Computed values

DFT (r2SCAN) run on InGaSe3 [R-3, no. 148] finished: formation energy from the elements = -0.56 eV/atom
DFT-PBE run on Bi2TiFeO6 [Amm2, no. 38] finished: formation energy from the elements = -1.68 eV/atom
optB88-vdW run on hexagonal NiTe finished: formation energy from the elements = -0.17 eV/atom; vs measured: formation enthalpy -37.6 kJ/mol (NiAs type, 298 K)
DFT-PBEsol run on In3Au [Fm-3m, no. 225] finished: formation energy from the elements = 0.01 eV/atom
PBE+U run on Ag2Hf2MnF14 [C2/m, no. 12] finished: formation energy from the elements = -3.15 eV/atom
PBE+D3 run on willemite-II Si3N4 [I-43d, no. 220] (remark: doubtful: it includes the strain energy of another functional's geometry) finished: formation energy from the elements = -1.07 eV/atom; vs measured: Si3N4 (β, P63): formation enthalpy -852 kJ/mol
DFT-PBE run on Co3Au3Sn2 [R-3m, no. 166] (remark: doubtful: it relaxed to a cell whose proportions differ from the given one's by over 8%) finished: formation energy from the elements = 0.15 eV/atom
PET-OMat-S (machine-learned potential) run on ZnLa2P2Te [P-6m2] finished: formation energy from the elements = -1.06 eV/atom
DFT (LDA) run on AuMnAs [P4/nmm, no. 129] (remark: not the ground state; doubtful: it includes the strain energy of another functional's geometry) finished: formation energy from the elements = 0.26 eV/atom
PBE+D3(BJ) run on ordered WS1.25Se0.75 [P3m1, no. 156] finished: formation energy from the elements = -0.79 eV/atom
PET-OMAD-S (machine-learned potential) run on TaMo3N4 [P2/m, no. 10] finished: formation energy from the elements = -0.76 eV/atom
RPBE run on Bi2RuFeO6 [Cm, no. 8] (remark: doubtful: it includes the strain energy of another functional's geometry) finished: formation energy from the elements = -0.86 eV/atom
PBE+D3(BJ) run on NaCuH2S2 [Pccm, no. 49] (remark: doubtful: it relaxed to a cell whose proportions differ from the given one's by over 8%) finished: formation energy from the elements = -0.42 eV/atom
rVV10 run on PbZnSeTe [R3m, no. 160] finished: formation energy from the elements = -0.29 eV/atom
rev-vdW-DF2 run on AlB4N5 [Cm, no. 8] finished: formation energy from the elements = -1.16 eV/atom
DFT (LDA) run on GeInSbS4 [I-4m2, no. 119] finished: formation energy from the elements = -0.36 eV/atom
PBE+U run on Gd3Fe11Si4 [P6/mmm] finished: formation energy from the elements = -0.35 eV/atom
r2SCAN+rVV10 run on BiSbSe3 [Cm, no. 8] (remark: doubtful: it includes the strain energy of another functional's geometry) finished: formation energy from the elements = -0.31 eV/atom
PET-OMat-S (machine-learned potential) run on ordered PbSe0.5Te0.5 [P3m1, no. 156] finished: formation energy from the elements = -0.39 eV/atom
PET-MAD-S 1.6 (machine-learned potential) run on SbGaSe2Te [R3m, no. 160] (remark: doubtful: it includes the strain energy of another functional's geometry) finished: formation energy from the elements = -0.28 eV/atom
DFT (r2SCAN) run on PtTe [P63/mmc] (remark: doubtful: it includes the strain energy of another functional's geometry) finished: formation energy from the elements = -0.21 eV/atom
DFT-PBEsol run on Hg2CrGe2 [Imm2] finished: formation energy from the elements = 0.37 eV/atom
DFT-PBEsol run on coesite (SiO2) [C2/c] finished: formation energy from the elements = -2.75 eV/atom; vs measured: formation enthalpy -216.4 kcal/mol, or -3.128 eV/atom (coesite)
SevenNet-0 (machine-learned potential) run on ordered Hf0.5Ti0.5SiO4 [I-4, no. 82] finished: formation energy from the elements = -2.94 eV/atom